Task: estimate the ωB97X-D3(BJ) result for gaseous NbS (name: niobium monosulfide).
Answer: q$_{Hirshfeld}$(Nb) 0.36 e, q$_{Hirshfeld}$(S) -0.36 e, Hirshfeld spin on Nb 3.09 and Hirshfeld spin on S -0.09

Q: What does ωB97X-D3(BJ) give for gaseous Nb(NtBu)(NEt2)2⁻ (singlet, anion of: (tert-butylimido)bis(diethylamido)niobium)?
A: The q$_{Hirshfeld}$(Nb) is 0.31 e, the NtBu Hirshfeld charge is -0.55 e and the Hirshfeld charge on each diethylamido ligand is -0.37 e.

Task: estimate the ωB97X-D3(BJ) result for gaseous NbH5⁺ (doublet, rearranged, cation of: niobium pentahydride).
Answer: q$_{Hirshfeld}$(Nb) 0.95 e, lowest Hirshfeld partial charge on any H atom -0.10 e, most positive Hirshfeld charge on a single H atom 0.04 e, Hirshfeld spin on Nb 0.94, lowest Hirshfeld spin population on a single H atom 0.01 and highest H Hirshfeld spin population 0.02

Task: estimate the ωB97X-D3(BJ) result for gaseous Nb(O)H⁺ (doublet, cation of: hydridooxoniobium).
Answer: q$_{Hirshfeld}$(Nb) 1.33 e, q$_{Hirshfeld}$(O) -0.23 e, q$_{Hirshfeld}$(H) -0.09 e, Hirshfeld spin on Nb 1.03, Hirshfeld spin on O -0.04 and Hirshfeld spin on H 0.02